Simulation summary

| Crystal | Case | Method | Remark | Result |
|---|---|---|---|---|
| surface reaction CuI* + H* = Cu* + HI* on the (111) facet of Cu | - | harmonic transition-state theory on optB88-vdW//rev-vdW-DF2 | the same calculation in rev-vdW-DF2 missed its lab check on barriers; probably too high; no saddle, and the path may rise further | log10 of the forward rate constant in s⁻¹ at 200 °C, per site at unit coverages -2.3; log10 of the forward rate constant in s⁻¹ at 300 °C, per site at unit coverages 0.7; log10 of the forward rate constant in s⁻¹ at 400 °C, per site at unit coverages 2.9 |
| WCp2 adsorbed on W(110) | - | rev-vdW-DF2 | - | shortest W(adsorbate)–W(surface) bond length 2.59 Å; d_min(C–W), adsorbate C to surface W 2.17 Å; d_max(W-C) within the adsorbate 2.40 Å; longest C-C bond length in the adsorbate 1.53 Å |
| reaction CH3CH2C(O)CHCHCCHCH* + O* → CH3CH2C(O)CCHCCHCH* + OH* on the Mo(110) surface | - | harmonic transition-state theory on RPBE//rev-vdW-DF2 | - | log10 of the forward rate constant in s⁻¹ at 200 °C, per site at unit coverages -1.3; log10 of the forward rate constant in s⁻¹ at 300 °C, per site at unit coverages 1.3; log10 of the forward rate constant in s⁻¹ at 400 °C, per site at unit coverages 3.1; log10 of the site-normalized backward rate constant in s⁻¹ at unit coverages, 300 °C 5.9 |
| amorphous Si36F8O68 representing fluorosilicate glass (SiOF) with 7 at.% F | reaction Si-O + HF → Si-F + H-O of one molecule with one Si-O bond, a single typical 1.62 Å bond between the attacked Si (bound to 4 O) and the leaving O (bound to 2 Si, bond angle 150°) | r2SCAN+rVV10 | this method missed its lab check on reaction energies; the glass is a bond-switching model | net reaction energy E_rxn (reference: molecule in vacuum and empty glass matrix, negative values favorable) -0.16 eV |